First-principles data

amorphous oxide of In and Ga in the atomic ratio 1:5, Ga atom (bonded to 5 O; 2.48 Å from the defect) at interstitial H (charge +1; as a hydroxyl; nearest metals Ga at 2.5 Å, Ga at 2.6 Å, In at 2.8 Å, Ga at 2.8 Å and Ga at 2.8 Å) by HSE06 on r2SCAN geometries (remark: such values missed their lab check; a learned potential made the glass; includes a lasting rearrangement of the glass) -> C_Q(⁷¹Ga) -15.4 MHz
surface reaction cyclo[C(O)CCH2CHCCCH2CH2](ads) → cyclo[C(O)CCHCHCCCH2CH2](ads) + H(ads) on Ir(100) by harmonic transition-state theory on r2SCAN+rVV10//rev-vdW-DF2 (remark: the same calculation in rev-vdW-DF2 missed its lab check on barriers) -> log10 kf(200 °C) in s⁻¹ 7.9, log10 kf(300 °C) in s⁻¹ 8.9, log10 kf(400 °C) in s⁻¹ 9.6, base-10 logarithm of the per-site reverse rate constant in s⁻¹ at 300 °C and unit coverages 5.6
tetragonal CuAl2 (I4/mcm, no. 140), Pd randomly substituted for Cu, 11.9 defects per 100 lattice sites, i.e. 36% of the Cu sublattice by r2SCAN on PBEsol geometries -> density of states at the Fermi level 0.36 states/(eV atom)
unmodified AlN (10-10) surface, ordered monolayer of the phosphonic acid C12H27O3P (R-PO(OH)2 → RPO3H* + H*, R = dodecyl, H* on a surface anion), 2.59 molecules/nm², 2 per cell by BEEF-vdW on rev-vdW-DF2 geometries (remark: not checked against measurements; protons moved, so the layer isn't quite the equation's product) -> monolayer formation energy per molecule from the uncoated substrate and the vapor (negative values favorable) -6.93 eV
p(2×1)-O/Mo(110) with O at 0.5 ML in 3-fold hollow sites, one impact of a neutral 25 eV Kr atom, incident along the normal, on a line that passes 0.97 Å from Mo 0.1 Å below the top and 1.70 Å from Mo at the top, slab at 0 K by r2SCAN molecular dynamics (remark: not checked against measurements; one trajectory, not a mean) -> kinetic energy Ek of Kr after scattering from the surface 2.67 eV, retained energy fraction of reflected Kr 10.7 %, Kr reflection angle (from the surface normal) 16 °, lab-frame scattering angle of reflected Kr w.r.t. its incident direction 164 °
gaseous W(CO)5(NCMe), name: (acetonitrile)pentacarbonyltungsten by G0W0@ωB97X-D3(BJ)//ωB97X-D3(BJ) (remark: not checked against measurements) -> BE of occupied level 13 (levels counted from the highest, degeneracies grouped) 18.2 eV, BE of occupied level 14 (levels counted from the highest, degeneracies grouped) 18.3 eV, BE of occupied level 15 (levels counted from the highest, degeneracies grouped) 18.8 eV, BE of occupied level 16 (levels counted from the highest, degeneracies grouped) 25.9 eV, BE of occupied level 17 (levels counted from the highest, degeneracies grouped) 29.9 eV, BE of occupied level 18 (levels counted from the highest, degeneracies grouped) 33.1 eV
zincblende BN, boron-on-nitrogen antisite defect, charge +1, spin 1/2, about Cs symmetry, nucleus: B with 3 B at 1.60 to 1.73 Å, part of the defect and with the most spin by PBEsol on HSE06 geometries (remark: the ground state is unsure; the sign means little, as η is near 1) -> nuclear quadrupole coupling constant of ¹¹B -5.20 MHz
RuCl3 on Ru/Si-terminated CsCl-type RuSi(110) precovered with 14.4 Si atoms per square nanometre, periodic surface cell of 0.97 square nanometres by r2SCAN+rVV10//rev-vdW-DF2 (remark: the same calculation in rev-vdW-DF2 missed its lab check on clean surfaces; the surface itself rearranges; the layer rearranges into a higher form than its reference, and a lower one may exist; an adsorbed state may be short-lived) -> Ead (negative = bound) -5.16 eV, change in adsorption energy relative to the clean surface (positive = weaker binding) -0.93 eV
amorphous oxide of In and Zn in the atomic ratio 1:2, Zn atom (bonded to 4 O at 1.90 to 1.99 Å) (the lower in coupling of 2 such), sample 5, generated by quenching, no defect introduced by HSE06 on r2SCAN geometries (remark: such values missed their lab check; a learned potential made the glass) -> electric quadrupole interaction constant C_Q(⁶⁷Zn) 13.5 MHz
amorphous SiO2 with 4.1 OH per nm², reaction O-H* + O-GeH3* → (O)2GeH2* + H2 (later ligand exchange; following O-H* + Ge2H6 → O-GeH3* + GeH4; the grafted Ge is bonded to one O of the surface; GeH3 = germyl), 1.45 nm² cell by ωB97M-V//r2SCAN+rVV10 (remark: not checked against measurements; may be largely strain; one patch of a glass that a learned potential made) -> net reaction energy to the desorbed, separated products 0.54 eV, ΔEr to the adsorbed product state, prior to desorption 0.45 eV, energy cost of desorbing the gaseous product from the surface 0.08 eV
fluorinated bixbyite In2O3(111) with a bridging fluorine density of 3.4 × 10¹⁴ cm⁻², O atom (in C5H7O2; bonded to C, and to In of the surface; one of 2 alike) of reacted acetylacetone (enol) (split into C5H7O2 (on In) and H (on O)), surface coverage 0.56 nm⁻² by r2SCAN on r2SCAN+rVV10 geometries (remark: other products may be lower) -> Bader charge on O in the ground state -1.23 e, Bader charge on O in the core-hole state, including the charge of the hole -0.74 e, ΔN_Bader of the adsorbate (core-hole state minus ground state, overestimates charge transfer) 0.20, range of initial-state O 1s core-level shifts among like atoms (max − min) 0.11 eV
vanadium on W's site in free-standing monolayer WSi2N4 by dielectric-dependent range-separated hybrid r2SCAN (remark: such values missed their lab check) -> acceptor level (0/-1) above Ev 1.03 eV, acceptor level (0/-1) below Ec 2.23 eV, (0/-1) charge transition level relative to the vacuum level -4.76 eV
a single Hf adatom at an A step (with a square microfacet) of Os(0001) by r2SCAN+rVV10 (remark: this method missed its lab check on barriers; the program warned about an electronic state) -> descent saddle-point energy for the hop mechanism, relative to the upper-edge adsorption site 0.817 eV, step-down diffusion barrier via atomic exchange, relative to the upper-edge site 0.967 eV
interfacial Na in the Cu(111)/N-TiN(111) coincidence interface (N-terminated TiN), solute coverage 1 atom per 0.66 nm², 4:3 coincidence cell, 30° rotation, TiN strained -2.4% and -2.4% by r2SCAN (remark: this method missed its lab check; an idealized interface, with no sites tried inside the TiN; the two sides sheared, so it depends on the coverage) -> ΔW_sep per solute atom (Rice-Wang), solute on the Cu fracture surface, negative for embrittlement -1.34 eV, Δ(2γ_int), solute on the Cu fracture surface -0.32 J m⁻²
hexagonal VN (P-6m2, no. 187), silicon incorporated on the vanadium sublattice by optB86b-vdW on r2SCAN geometries (remark: not checked against measurements) -> solution energy of Si relative to bulk Si and bulk V 3.78 eV
zinc-blende GaAs (F-43m), Se on As's site next to a vacancy of Ga, in its lowest form at each charge by r2SCAN -> double acceptor level (-1/-2) above Ev 0.34 eV, pressure coefficient of ε(-1/-2) − EV -2 meV/GPa, pressure derivative of the (-1/-2) level depth below the conduction-band minimum 113 meV/GPa